PBEsol predicts that chromium replacing iron in hexagonal zirconium iron boride ZrFe3B2 (space group P6/mmm) (substituted fraction x = 1/18) has a substitution energy E_sub of 0.7 eV.
r²SCAN gives sulfur replacing tellurium in kotulskite (PdTe) (substituted fraction x = 1/16) a substitution energy E_sub of 0.6 eV.